Q: What does GFN1-xTB (tight binding) give for Si₄Ge₂CSn (P3m1) (remark: doubtful: the cell and its end members may not have kept one structure)?
A: The E_mix (ref. Si₄Ge₃Sn and Si₄C₃Sn, both P3m1) is 153.0 meV/atom.